{"compound": "Si", "space_group": "Fd-3m", "system": "under a constant hydrostatic tension of 2 GPa, in shear on (111) along [11-2], other stresses relaxed, stress and strain counted from the hydrostatic state", "method": "DFT (r2SCAN)", "true shear stress (at 21% shear strain) [GPa]": 8.35, "true shear stress (at 24.5% shear strain) [GPa]": 8.83, "true shear stress (at 28% shear strain) [GPa]": 9.23, "true shear stress (at 31.5% shear strain) [GPa]": 9.52, "true shear stress (at 35% shear strain) [GPa]": 9.58, "true shear stress (at 38.5% shear strain) [GPa]": 9.60}
{"compound": "AlN", "space_group": "No. 186", "system": "ordered alloy formed by replacing 1 out of every 8 Al atoms with Y, WZ structure, P3m1 Al7YN8 cell, charge state q = 0, (10-10)[-12-10] shear loading, other σ_ij = 0", "method": "DFT (r2SCAN)", "true shear stress (at 21% shear strain) [GPa]": 13.1, "true shear stress (at 24.5% shear strain) [GPa]": 13.8, "true shear stress (at 28% shear strain) [GPa]": 13.4}